First-principles data

reaction Mo(CH2CHCH2)Cp(CO)2* → MoCp(CO)2* + CH2CHCH2* on Mo(110) precovered with 4.6 H per nm², 1.75 nm² cell
functional: harmonic transition-state theory on optB88-vdW//rev-vdW-DF2
remark: the same calculation in rev-vdW-DF2 missed its lab check on clean surfaces' barriers; only an estimate, as no saddle converged; may be too fast, as any rise to the separated fragments isn't counted
decadic logarithm of the reactive sticking coefficient at 300 °C in the absence of blocking by the layer: 0.0

the reaction Ru(cymene)(chd)* → Ru(cymene)* + chd* on Ru(0001) precovered with 0.6 cymene per nm², 1.59 nm² cell, chd: 1,3-cyclohexadiene, cymene: p-cymene
functional: harmonic transition-state theory on RPBE//rev-vdW-DF2
remark: DFT didn't follow the whole path; the saddle is mainly another motion than the bond's breaking; may be too fast, as any rise to the separated fragments isn't counted
decadic logarithm of the reactive sticking coefficient at 300 °C in the absence of blocking by the layer: -52.3